thermal ALD of Ni2Si on Ni-terminated δ-Ni2Si(100) (axes b < a < c) from Ni(dmap)2, then SiH2Cl2, doses: 10 Pa for 2 s then 100 Pa for 10 s, with 5 s purges, dmap: 1-dimethylamino-2-propoxide by a mean-field microkinetic model on r²SCAN+rVV10//rev-vdW-DF2 (worse than guessing on published processes) (remark: this model missed its lab check; growth from the precursor alone may be false; the model has no sink for the precursor's carbon, so any that stays limits growth; some by-products' volatility is assumed; no growth of Ni2Si, with solid SiC favoured; that may be false, as this functional puts deposition too far uphill; not yet steady) → net Ni atom uptake per ALD cycle at 300 °C 0.00 atoms/nm², net Si atom uptake per ALD cycle at 300 °C 0.0096 atoms/nm²
thermal ALD of NiSi2 on Si-terminated NiSi2(111) using Ni(PF3)4 and then SiH3Cl, doses: 10 Pa for 2 s then 100 Pa for 10 s, with 5 s purges by a mean-field microkinetic model on optB88-vdW//rev-vdW-DF2 (worse than guessing on published processes) (remark: this model missed its lab check; no growth of NiSi2; that may be false, as this functional puts deposition too far uphill) → net Ni atom uptake per ALD cycle at 100 °C 0.00 atoms/nm², net Si atom uptake per ALD cycle at 100 °C 0.00 atoms/nm², net Ni atom uptake per ALD cycle at 200 °C 0.00 atoms/nm², net Si atom uptake per ALD cycle at 200 °C 0.00 atoms/nm², net Ni atom uptake per ALD cycle at 300 °C 0.00 atoms/nm², net Si atom uptake per ALD cycle at 300 °C 0.00 atoms/nm²
thermal ALD of NiSi on Ni/Si-terminated NiSi(111) from Ni(dmap)2, then SiH4, doses: 10 Pa for 2 s then 100 Pa for 10 s, with 5 s purges, dmap: 1-dimethylamino-2-propoxide by a mean-field microkinetic model on r²SCAN+rVV10//rev-vdW-DF2 (worse than guessing on published processes) (remark: this model missed its lab check; the precursor already loosens a ligand as it lands; the model has no sink for the precursor's carbon, so any that stays limits growth; saturation is unsure, as dense layers rebuild the surface; no growth of NiSi, with solid SiC favoured; that may be false, as this functional puts deposition too far uphill; not yet steady) → net Ni atom uptake per ALD cycle at 400 °C 0.0062 atoms/nm², net Si atom uptake per ALD cycle at 400 °C 0.012 atoms/nm²